DFT results

compound  system  functional  remark  result
clean GaSb (110)  reaction Si2H6(g) → SiH3* + SiH3* (dissociative adsorption; SiH3 goes to the Sb atom and SiH3 to the Ga atom) at two bonded surface atoms (bare Ga and bare Sb), 1.58 nm² cell  ωB97M-V//r²SCAN+rVV10  r2SCAN+rVV10 missed its lab check on barriers  transition-state energy relative to the adsorbed state 1.79 eV; transition state energy with respect to the isolated reactants 1.13 eV; activation energy of the reverse reaction 2.13 eV; energetic span of the reaction path (largest rise from any state to a later one) 1.79 eV
bare wurtzite ZnO(10-10)  reaction Zr(NMe2)4 → Zr(NMe2)3* + NMe2* (dissociative adsorption), 1.34 nm² cell  HSE06-D3(BJ)//r²SCAN+rVV10  r2SCAN+rVV10 missed its lab check on barriers; a higher saddle may lie on the way; crowded by its periodic images; the saddle covers only a later part of the step  transition-state energy relative to the adsorbed state 0.13 eV; transition state energy with respect to the isolated reactants -3.85 eV
α-cristobalite SiO2(101) surface with a single-silanol density of 4.9 nm⁻²  reaction O-H* + VCl4 → O-VCl3* + HCl (first ligand exchange), 1.63 nm² cell  r²SCAN+rVV10  this method missed its lab check on barriers  transition-state energy relative to the adsorbed state 0.63 eV; transition state energy with respect to the isolated reactants -0.02 eV; reverse activation barrier measured from the adsorbed final state 0.32 eV; max(E_j − E_i) over all states i and later states j of the reaction path, including the desorbed state 0.65 eV
H-covered Si(100)-(2×1) at 1 ML (one H per dimer atom)  reaction Si-H* + VCl4 → Si-VCl3* + HCl (ligand exchange on a hydrogen-ended surface), 1.18 nm² cell  HSE06-D3(BJ)//r²SCAN+rVV10  not checked against measurements  transition-state energy relative to the adsorbed state 1.13 eV; transition state energy with respect to the isolated reactants 0.64 eV; reverse activation barrier measured from the adsorbed final state 0.53 eV; max(E_j − E_i) over all states i and later states j of the reaction path, including the desorbed state 1.13 eV